DFT-PBEsol gives Hg_Zn (site 3 of 6) in Mg2Zn6S5Se3 (P3m1, no. 156) (site fraction 1/18) a ΔE_sub of 1.1 eV.
DFT-HSE06 gives CsAcS2 (R3m, no. 160) an E_form of -2.0 eV per atom.
r²SCAN+rVV10 gives C_Ge (site 8 of 11) in ordered Sn0.1875Ge0.6875Si0.125 (P3m1, no. 156) (site fraction 1/33) a theoretical ε(lowest unoccupied) − ε(highest occupied) of 0.000 eV.
HSE03 gives Zn_Mg[0] (next to 1 Au, 3 Mg and 12 Zn) in Mg3AuZn8 (Cm, no. 8) (36-atom simulation cell) a mean density of states in a window of roughly ±0.4 eV centred on E_F of 0.210 states/eV per atom.
DFT-HSE06 gives a neutral La vacancy in La2PtAu3Al4 (P-4m2) (30-atom cell, from the pure elements) (remark: doubtful: it includes the strain energy of another functional's geometry) a formation energy E_f of 4.3 eV.
MACE-MPA-0 (machine-learned potential) gives the (0001) MoZn3 surface (P63/mmc, no. 194) (11.1 Å thin film) a surface energy of 1.3 J/m².
HSEsol predicts that the (10-10) Li2TeF6 surface (P-31m, no. 162) (13.1 Å thin film) has an IP of 7.3 eV.
MACE-MPA-0 (machine-learned potential) gives the (110) surface of YIrGe (Pnma) (7.2 Å film) a surface energy of 1.6 J/m².
DFT-HSE06 gives Ga substituting for In (12-fold site) in CeIrIn5 (P4/mmm) (1 in 20) a mean density of states in a window of roughly ±0.4 eV centred on E_F of 0.290 states/eV per atom, a spin polarization near E_F of -3.99 % and a largest local spin magnetic moment μ_spin of 0.966 μB.
OFR2 gives the (110) Mg2GeSiN4 surface (Pmn21, no. 31) (8.4 Å thin film) a CBM depth below vacuum of 2.6 eV.
DFT (LDA) predicts that the (100) Cd2SnGeAs4 surface (I-42m, no. 121) (11.8 Å thin film) (remark: doubtful: it includes the strain energy of another functional's geometry) has a surface energy of 0.8 J/m².
optB88-vdW gives Cu_i[0] in TaW3S5Se3 (P3m1, no. 156) (36-atom simulation cell) a mean density of states in a window of roughly ±0.4 eV centred on E_F of 0.216 states/eV per atom.